cubic diamond (carbon), Mg_C center, spin-3/2 center with charge +1 and near-T_d symmetry / DD-PBE0 on HSE06 geometries / N↑ − N↓ summed over all C atoms: 2.81 electrons / N↑ − N↓ summed over all Mg atoms: 0.19 electrons
ferroelectric orthorhombic (Pca2_1) ZrO2(001) sandwiched between RhAl(110) electrodes under short-circuit conditions, single-domain film of 8 cation layers, sharp interfaces, RhAl (CsCl structure) strained to the film lattice, P relative to cubic fluorite / PBEsol on r²SCAN+rVV10 geometries (remark: not checked against measurements) / out-of-plane electric field in the film (negative when opposite to the polarization): 1.1 MV/cm
gaseous Zr(OMe)3(SMe), name: (methanethiolato)trimethoxozirconium / B2GP-PLYP-D3(BJ)//ωB97X-D3(BJ) (remark: not checked against measurements) / vertical IP: 8.31 eV / adiabatic ionization energy: 7.82 eV
lone F atom on a single substrate-free layer of pristine 2D h-BN, permeation TS / HSE06-D3(BJ) on r²SCAN+rVV10 geometries (remark: bonds of the sheet break open) / total spin moment M_s: 1 μB / calculated band gap at Γ for a periodic sheet of 72 atoms: 4.29 eV
4H-silicon carbide, Pd_Si center, Si(h) site, total magnetization 1 μ_B (q = +1) and 2 μ_B (q = 0) / DD-r²SCAN / mass-weighted displacement ΔQ between charge states +1 and 0: 0.75 amu^½ Å / largest atom displacement on changing charge state, +1/0: 0.08 Å
gaseous ZnEt(OH), name: ethyl(hydroxo)zinc / binary-encounter-Bethe (BEB) theory on Hartree-Fock orbitals with an ωB97M-V threshold (remark: not checked against measurements) / total EI cross section (100 eV): 9.87 Å² / total EI cross section (200 eV): 8.35 Å² / total EI cross section (500 eV): 5.30 Å² / total EI cross section (1000 eV): 3.35 Å²
the gas-phase dissociative electron attachment e⁻ + SiF3(SH) → SiF3 + SH⁻ / CCSD(T)//ωB97X-D3(BJ) (remark: not checked against measurements) / thermodynamic threshold energy at 0 K: 1.90 eV
substitutional Cl at the O site in a-InGaZnO with In:Ga:Zn = 3:1:1, site: O, original coordination: 3 In (2.06, 2.06, 2.17 Å), Fermi level: CBM, reference states: ½Cl2 and ½O2 / HSE06 (relaxed in HSE06) (remark: a learned potential made the glass; not checked against measurements; one site in one model) / charged-state formation energy (q = +1): 0.94 eV
Ti_ads on free-standing monolayer penta-PdS2 / r²SCAN+rVV10+SOC (remark: an unsure charge correction; such values missed their lab check) / E(−1/−2) - E_VBM: 2.18 eV / E_CBM - E(−1/−2): -0.76 eV / ε(-1/-2) vs. vacuum: -3.57 eV
cubic scandium trialuminide in Pm-3m, No. 221, P at a vacancy trap on the Al sublattice, P neighbouring 4 Sc and 8 Al, vacancy creation included, P from PH3 precursor giving off H2, Al removed to its elemental phase / PBEsol on rescaled r²SCAN geometries (remark: not checked against measurements) / heat of solution without zero-point correction: 0.12 eV / solution energy including r2SCAN zero-point energy: -0.08 eV
gallium nitride, Ni_i center, charge +2, spin 1, about C3v symmetry, nucleus: Ga with 4 N at 1.91 to 2.01 Å and 1 Ni at 2.63 Å, 2.63 Å from the atom with the most spin, mean of 3 alike / PBEsol on HSE06 geometries / atomic spin population (Voronoi partitioning): -0.002 electrons
the aqueous cleavage of the Si-C bond of Si(OSiH3)2(OH)-CH3 (a cluster model of a low-k organosilicate) by water, 3 further explicit waters, in pure water, associative path / ωB97M-V/SMD//B3LYP-D4 (remark: this method missed its lab check) / reactant complex (RC) electronic energy relative to infinitely separated reactants: -35.0 kJ mol⁻¹ / electronic energy of TS1 (Si–O bond formation and 2 H transfers) relative to the separated reactants: 51.9 kJ mol⁻¹ / adduct-intermediate electronic energy measured from the reactants at infinite separation: 41.9 kJ mol⁻¹ / electronic energy of TS2 (Si-C bond cleavage and H transfer) relative to the separated reactants: 147.1 kJ mol⁻¹ / electronic energy of the exit-channel complex relative to the separated-reactant asymptote: -116.1 kJ mol⁻¹
yttrium-doped Hf0.5Zr0.5O2 in the polar Pca2_1 phase, Y on 18.8% of cation sites with compensating V_O on 4.69% of O sites, fully relaxed (zero stress), one Hf13Zr13Y6O61 SQS realization, single ferroelectric domain, Voigt axes 1 ∥ long lattice vector and 3 ∥ P counted from fluorite / DFT (PBEsol) (remark: not checked against measurements; the polar phase is strongly distorted; a more distorted form of the stress-free polar phase is lower; functionals disagree widely) / d33: -1.5 pm/V / d33,f piezo coefficient of a clamped thin film (c-axis direction): -1.71 pm/V
amorphous SiO2 with 4.1 OH per nm², reaction O-[C3H9Si]* + MoF6 → O-MoF5* + [C3H9Si]F at a full inhibitor layer of (dimethylamino)trimethylsilane (bound by SiMe3(NMe2) + H* → SiC3H9* + C2H7N; 2.8 per nm²), less one molecule per cell,, 1.45 nm² cell, gas at 10 Pa / transition-state theory on HSE06-D3(BJ)//r²SCAN+rVV10 (remark: not checked against measurements; an unconfirmed saddle; one patch of a glass that a learned potential made; the separated products may be too high; the slab has a lower form; with estimated vibrations) / log10 of the net rate per site in s⁻¹ at 250 °C, for this reaction in the absence of competing ones: -14.6 / log10 of the net rate per site in s⁻¹ at 400 °C, for this reaction in the absence of competing ones: -11.4 / log10 of the net rate per site in s⁻¹ at 550 °C, for this reaction in the absence of competing ones: -9.3
the reaction RuO(Me-amd)* → Ru(Me-amd)* + O* on Ru(0001), Me-amd: N,N'-dimethylacetamidinate / harmonic transition-state theory on rev-vdW-DF2 (remark: this method missed its lab check on barriers) / base-10 logarithm of the forward reaction rate constant in s⁻¹ at 200 °C: 7.4 / base-10 logarithm of the forward reaction rate constant in s⁻¹ at 300 °C: 8.3 / base-10 logarithm of the forward reaction rate constant in s⁻¹ at 400 °C: 9.0 / lg(k_rev/s⁻¹) at 300 °C, site-normalised, unit coverages: 6.6
hydrolytic cleavage of the Si-Si bond of Si(OH)2F-SiH3 in liquid water (cluster model for Si), 3 additional explicit water molecules, pure water, associative mechanism / ωB97M-V/SMD//B3LYP-D4 (remark: this method missed its lab check) / reactant complex (RC) electronic energy relative to infinitely separated reactants: -38.6 kJ mol⁻¹ / E_el(TS1) − E_el(separated reactants) for Si–O bond formation with H transfer: -1.2 kJ mol⁻¹ / adduct-intermediate electronic energy measured from the reactants at infinite separation: -9.0 kJ mol⁻¹ / electronic energy of the second transition state relative to the separated reactants (Si-Si breaks and 3 H transfers): 42.8 kJ/mol / electronic energy of the exit-channel complex relative to the separated-reactant asymptote: -143.8 kJ mol⁻¹